Calculated properties

Within r²SCAN, the (010) surface of eta-AuSn4 (Ccce) (17.6 Å film) is found to have a surface energy of 0.46 J/m².

Within SG4, the (010) surface of V3Mo2Ru (Cmmm) (19.2 Å film) (remark: doubtful: it includes the strain energy of another functional's geometry) is found to have a surface energy of 3.09 J/m².

Within rVV10, a neutral missing tungsten atom (6-fold site) in Ta2W2S7Te (P1, No. 1) (supercell of 24 atoms) (remark: doubtful: it relaxed to a cell whose proportions differ from the given one's by over 8%) is found to have a mean density of states in a window of roughly ±0.4 eV centred on E_F of 0.391 states/eV per atom.

Within HSE06, a zirconium substitutional on barium in Ba4BiSe2 (I41/amd, No. 141) (1 of 16 replaced) is found to have a mean density of states in a window of roughly ±0.4 eV centred on E_F of 0.549 states/eV per atom.